Computed values

PBE0@PBE gives CdI2-type MgI2 a calculated energy band gap of 5.18 eV.
DFT-PBEsol gives the rhombohedral Cd5S3SeTe(11-20) surface [R3m] (8.5 Å film) a calculated minimum vertical band gap of 1.406 eV.
DFT-r2SCAN gives V substituting for Ta in TaRu3 [Pm-3m] (1 in 8) an average DOS within approximately ±0.4 eV of the Fermi level of 1.045 states/eV per atom.
DFT-HSE06 predicts that a nanosheet of monoclinic P2Se3 [P21/c] (3 layers) has a calculated minimum vertical band gap of 2.517 eV.
DFT-PBE gives a neutral In interstitial in Cd2InGa3O8 [R-3m] (28-atom cell, from the pure elements) a defect formation enthalpy ΔH_f of 4.98 eV.
HSE06@PBE predicts that the CuPt-ordered Ga0.5Al0.5As(11-20) surface (10.1 Å film) has a calculated minimum vertical band gap of 1.767 eV.
MS2 gives the tetragonal LaRhGe3(100) surface [I4mm] (6.6 Å film) an average DOS within approximately ±0.2 eV of the Fermi level of 0.357 states/eV per atom.
DFT-PBE predicts that the (001) surface of CoCu2 [I4/mmm] (5.5 Å film) has an average DOS within approximately ±0.2 eV of the Fermi level of 0.858 states/eV per atom, a DOS spin polarization near E_F of -58.28 % and a largest on-site spin moment of 1.655 μ_B.
DFT-PBEsol gives the rhombohedral HfSiC2(11-20) surface [R3m] (4.9 Å film) (remark: doubtful: the gap is so narrow that the bands may be crossed or inverted) a calculated minimum vertical band gap of 0.067 eV.
DFT-PBEsol gives the tetragonal CoNiCu(110) surface [I4mm] (5.3 Å film) an average DOS within approximately ±0.2 eV of the Fermi level of 1.291 states/eV per atom, a DOS spin polarization near E_F of -74.50 % and a largest on-site spin moment of 1.901 μ_B.
DFT-r2SCAN predicts that a neutral Sb-on-P antisite (SbP) in trigonal ordered InP0.5Sb0.5 [P3m1] (36-atom cell) has an average outward displacement of the defect's nearest neighbors of 0.194 Å and a largest atomic shift in the host crystal of 0.239 Å.
DFT-HSE06 predicts that a neutral native C interstitial (C_i) in trigonal SnSi5C6 [P3m1] (36-atom cell) has a calculated largest spacing between adjacent energy levels near the Fermi level of 1.125 eV, a calculated occupied-unoccupied gap of 1.125 eV, a total spin moment m_s of the cell of 2 μ_B and a largest on-site spin moment of 0.382 μ_B.